Calculated properties

We ran rev-vdW-DF2 on Al(C2H5)2(dmap) adsorbed on Al-terminated NiAl(100) (dmap: 1-dimethylamino-2-propoxide) (remark: this method missed its lab check on binding energies) and found that its harmonic Gibbs free energy of adsorption at 10 Pa and 200 °C is -0.78 eV, its harmonic Gibbs free energy of adsorption at 10 Pa and 300 °C is -0.47 eV and its harmonic Gibbs free energy of adsorption at 10 Pa and 400 °C is -0.16 eV.